Computed values

Compound; Symmetry; Theory; Remark; Heat of formation [eV atom⁻¹]
WMo; Fd3̄m; GAM; -; 0.00
ZrPtGa₅; P4/mmm; hybrid DFT (HSE06); doubtful: it includes the strain energy of another functional's geometry; -0.56
FeCu₂Al₄; I4/mmm; hybrid DFT (HSE06); -; -0.06
Sn₃Pb₃Si₂; P3m1; DFT (r2SCAN); -; 0.25
TiNbAu; P4/nmm; TM; -; -0.28
CaHf2Pt2; I4/mmm; hybrid DFT (HSE06); -; -0.95
Ag₂InGaF₆; C2/m; r2SCAN+SOC; -; -2.03
CaAgSiGe2; I4mm; hybrid DFT (HSE06); doubtful: it includes the strain energy of another functional's geometry; -0.16
Ge₃Sb₂SeTe₅; R3m; DFT (LDA); -; -0.08
LiMn₂GaO₄; I4̄2m; hybrid DFT (HSE06); not the ground state; -1.96
KMgAuSe2; P2/c; SevenNet-l3i5 (machine-learned potential); -; -0.96
ZrCrN; P4/nmm; DFT (LDA); -; -1.34
In₂GeBi₂; C2/m; PET-OMat-S (machine-learned potential); -; 0.14
RbKNaBi; F4̄3m; DFT (r2SCAN); -; -0.50
KIBr₂; R3̄m; SevenNet-l3i5 (machine-learned potential); -; -1.06
KNaLi2Be4P4; C2/m; PET-OMAD-S (machine-learned potential); -; -0.48
In5N3P2; R-3m; hybrid DFT (HSE06); -; 0.34
ZnAlAsS; R3m; WC; -; -0.64
MgTl₂ZnF₆; Fm3̄m; vdW-DF2; -; -2.77
SrCaCd₂; Fm3̄m; hybrid DFT (HSE06); -; -0.31
Ta₂BeNb₃; R3̄m; DFT (LDA); doubtful: it includes the strain energy of another functional's geometry; 0.18
Zr2TaCN; C2; MACE-MPA-0 (machine-learned potential); -; -1.00
BaReF₆; R3̄; DFT (r2SCAN); -; -3.05
GaAl2BSb4; R3m; optB86b-vdW; doubtful: it includes the strain energy of another functional's geometry; 0.11
TiZnGe; P6̄m2; DFT (r2SCAN); -; -0.22
Pd₄Au₄Ge; I4/mmm; hybrid DFT (HSE06); -; -0.18
Sn2NiF6; P-3; BEEF-vdW; -; -2.15
HfAu2Zn; Fm-3m; DFT (LDA); -; -0.53
TiRuAl₂; F4̄3m; DFT (LDA); doubtful: it includes the strain energy of another functional's geometry; -0.57
Rb2ScGaBr6; R-3; DFT-PBEsol; -; -1.65
GaAl₂N₃; Imm2; SCAN+rVV10; -; -1.37
RbAgS; P6₃/mmc; WC; doubtful: it includes the strain energy of another functional's geometry; -0.65